beta-Si<sub>3</sub>N<sub>4</sub> [P6<sub>3</sub>/m], arsenic substitutional on nitrogen, at the N site with 3 Si neighbors (average distance 1.74 Å), spin moment 0 μB in the -2 charge state and 1 μB in the -3 charge state
functional: DD-r²SCAN
remark: it has rearranged away from the named sites; one charge is never the lowest (negative U); such values missed their lab check
emission FWHM at 0 K for hole capture in charge state -3: 0.45 eV

anatase TiO2 with 2 Ta for Ti and 2 N for O in 8 formula units, lowest arrangement found, stress-free, space group P2221
functional: r²SCAN+rVV10
remark: not checked against measurements
average Ti bond length: 1.956 Å
Ti effective coordination number: 5.9
average Ta bond length: 1.996 Å
Ta effective coordination number: 5.9

Pt(111) with adsorbed CH<sub>2</sub>C
functional: rev-vdW-DF2
closest C(ads)–Pt(surf) contact: 1.98 Å
intramolecular C–C bond length of the adsorbed species: 1.41 Å
internal C-H bond length of the adsorbate: 1.09 Å

reaction 2 IrSi(s) + SiH2I2(g) → 1/2 Ir4Si5(s) + 1/2 SiI4(g) + H2(g)
functional: RPBE//rev-vdW-DF2
remark: not checked against measurements
ΔE<sub>elec</sub> of reaction: -0.20 eV
ΔG<sub>rxn</sub> (200 °C, each gas at 1 bar): -0.32 eV
ΔG<sub>rxn</sub> (300 °C, each gas at 1 bar): -0.35 eV
ΔG<sub>rxn</sub> (400 °C, each gas at 1 bar): -0.37 eV

a-InGaZnO<sub>4</sub> at a low density of 4.75 g/cm³, O atom (neighbours Ga at 1.79 Å (which has 3 O), Zn at 1.87 Å (3 O), In at 2.18 Å (5 O); 3.29 Å from the defect) at an O vacancy (charge +1; the missing O was bonded to 2 In and 1 Ga; nearest metals In at 1.6 Å, Ga at 1.9 Å, Zn at 2.5 Å, In at 2.8 Å and Ga at 3.0 Å)
functional: HSE06 on r²SCAN geometries
remark: a learned potential made the glass; this form is never the stable one in HSE06
s-like net spin within the atom's PAW radius: 0.003 electrons
p spin population ρ<sub>p</sub> inside the atom's PAW sphere: 0.051 electrons

SiH<sub>3</sub>OCH<sub>3</sub>* → CH<sub>3</sub>O* + SiH<sub>3</sub>* on Si-terminated TaSi<sub>2</sub>(10-12)
functional: harmonic transition-state theory on r²SCAN+rVV10//rev-vdW-DF2
remark: the same calculation in rev-vdW-DF2 missed its lab check on barriers
log10(k<sub>1</sub>/s⁻¹), forward step, T = 200 °C: 10.8
log10(k<sub>1</sub>/s⁻¹), forward step, T = 300 °C: 11.1
log10(k<sub>1</sub>/s⁻¹), forward step, T = 400 °C: 11.3
log10 of the backward rate constant in site⁻¹ s⁻¹ at 300 °C and unit coverages: 7.3
log10 of the reactive sticking probability at 300 °C: 0.0

gaseous AlH(OEt), name: ethoxohydridoaluminium
functional: ωB97X-D3(BJ)
r(Al-H) (center to ligand): 1.601 Å
distance between Al and O: 1.691 Å
∠H–Al–O: 114 degrees

BH<sub>3</sub> adsorbed on hydroxylated monoclinic HfO<sub>2</sub>(-111) with 2.3 × 10¹⁴ terminal and 2.3 × 10¹⁴ bridging OH per cm², molecular adsorption, coverage 0.76 nm⁻²
functional: HSE06-D3//r²SCAN+rVV10
remark: not checked against measurements
energy of adsorption from half an isolated B<sub>2</sub>H<sub>6</sub> molecule: -1.03 eV

freestanding (010)-oriented ZrO<sub>2</sub> thin film 8 cation layers thick, cut from the ferroelectric orthorhombic Pca2_1 phase, polar axis along c, 2 H<sub>2</sub>O adsorbed on each surface per 27 Å² cell
functional: r²SCAN+rVV10
remark: not checked against measurements
mean cation–anion bond length in cation layer 1 (numbered from the surface, average of the two faces): 2.139 Å
mean cation–anion bond length in cation layer 2 (numbered from the surface, average of the two faces): 2.150 Å
mean cation–anion bond length in cation layer 3 (numbered from the surface, average of the two faces): 2.150 Å
mean cation–anion bond length in cation layer 4 (numbered from the surface, average of the two faces): 2.149 Å

(0001)-oriented α-Al<sub>2</sub>O<sub>3</sub> with a hydroxylated surface (15.3 bridging OH sites/nm²), band of the bend of OH bonded to two Al (the 2nd highest in wavenumber of 3 such; 2 modes per cell) at the reacting site before the step O-H* + SiMe3(NMe2) → O-SiMe3* + HNMe2, 1.4 nm² surface cell
functional: rev-vdW-DF2
remark: not checked against measurements; less sure, as it couples to atoms that were held
integrated IR absorption intensity per cell, polarised along the surface normal: 4.9 km/mol

amorphous form of In<sub>2</sub>O<sub>3</sub>, 72 In atoms, quenched, defect-free, sample ID 3
functional: LAK on r²SCAN geometries
remark: such values missed their lab check, which had only other elements; a learned potential made the glass
absolute indium-115 quadrupolar coupling C_Q averaged over all indium atoms: 196 MHz
magnitude of the ¹¹⁵In quadrupole coupling constant C_Q averaged over the 3 atoms with 4 O nearest neighbors: 231 MHz
magnitude of the ¹¹⁵In quadrupole coupling constant C_Q averaged over the 33 atoms with 5 O nearest neighbors: 194 MHz
magnitude of the ¹¹⁵In quadrupole coupling constant C_Q averaged over the 36 atoms with 6 O nearest neighbors: 194 MHz

rutile (TiO<sub>2</sub>), complex of a missing oxygen atom and an aluminum substitutional on titanium, charge +2, spin 1/2, about C1 symmetry, nucleus: O with 2 Ti at 1.89 to 2.07 Å and 1 Al at 1.90 Å, 2.57 Å from the atom with the most spin
functional: DFT-HSE06
p contribution to the site's PAW-sphere spin magnetisation: 0.034 electrons